| crystal | symmetry | system | theory | remark | result |
|---|---|---|---|---|---|
| Be₂NiSiSe₄ | I4̄ | - | HSE | - | calculated direct band gap 1.16 eV |
| Zn₂GaTaN₄ | I4̄ | (101) face | r²SCAN | may be polar | specific surface energy 1.91 J/m2 |